Measurements on bulk RbF (Fm-3m) find a band gap of 10.4 eV. With DFT (LDA), we obtain for rubidium fluoride (001) [Fm-3m, cubic] (8.2 Å film) a computed E_gap of 5.12 eV.
Calculations on the (110) surface of Si2N2O [Cmc21] (18.9 Å film) with HSE06@PBE yield a computed direct gap E_g,dir of 5.483 eV.
Calculations on the (101) surface of RuNiSi4 [P4/mmm] (12.8 Å film) with DFT-PBE yield a surface energy of 0.97 J m⁻².
Calculations on cobalt monoboride (001) [Pnma, orthorhombic] (7.8 Å film) with SevenNet-0 (machine-learned potential) yield a surface energy of 2.60 J m⁻².